At the PBE0-D3(BJ)//ωB97X-D3(BJ) level, the gas-phase dissociation HfF4(NHMe2) → HfF3(NHMe2) + F (remark: not checked against measurements) shows a BDE(0 K) of 6.85 eV.
According to CCSD(T)//ωB97X-D3(BJ), the gas-phase dissociation AlMe2(NEtMe) → AlMe(NEtMe) + CH3 (remark: not checked against measurements) has a BDE(0 K) of 3.57 eV.
At the B2GP-PLYP-D3(BJ)//ωB97X-D3(BJ) level, F atom loss from gaseous WOF4(AsH3) to form WOF3(AsH3) (remark: not checked against measurements) shows a BDE(0 K) of 5.16 eV.
According to ωB97M-V//ωB97X-D3(BJ), H atom loss from gaseous AlHBr to form AlBr (remark: not checked against measurements) has a BDE(0 K) of 1.36 eV.
At the r2SCAN-D4//ωB97X-D3(BJ) level, the gas-phase dissociation Ni(acac)2 → Ni(acac) + acac (acac: acetylacetonato) (remark: not checked against measurements; a ground state's spin is unsure) shows a BDE(0 K) of 4.11 eV.
According to r2SCAN-D4//ωB97X-D3(BJ), Cl atom loss from gaseous TiHCl2 to form TiHCl (remark: not checked against measurements) has a BDE(0 K) of 4.80 eV.
At the PBE0-D3(BJ)//ωB97X-D3(BJ) level, the gas-phase dissociation SnH2(OMe2) → SnH(OMe2) + H (remark: not checked against measurements) shows a BDE(0 K) of 2.64 eV.
At the CCSD(T)//ωB97X-D3(BJ) level, the gas-phase dissociation AcOEt → CH3CH2OCO + CH3 (parent molecule: ethyl acetate) (remark: not checked against measurements) shows a BDE(0 K) of 3.98 eV.
According to CCSD(T)//ωB97X-D3(BJ), the gas-phase dissociation SiH3(Me-amd) → SiH3 + Me-amd (Me-amd: N,N'-dimethylacetamidinato) (remark: not checked against measurements) has a BDE(0 K) of 3.93 eV.
According to ωB97M-V//ωB97X-D3(BJ), the gas-phase dissociation Ru(CO)3(NH3) → Ru(CO)2(NH3) + CO (remark: not checked against measurements) has a BDE(0 K) of 1.55 eV.
According to B2GP-PLYP-D3(BJ)//ωB97X-D3(BJ), the gas-phase dissociation GeCl2(py) → GeCl2 + pyridine (py: pyridine) (remark: not checked against measurements) has a BDE(0 K) of 1.06 eV.
According to B2GP-PLYP-D3(BJ)//ωB97X-D3(BJ), the gas-phase dissociation WCl5(OEt) → WCl5 + OEt (remark: not checked against measurements; a structure keeps a stray imaginary mode) has a BDE(0 K) of 3.13 eV.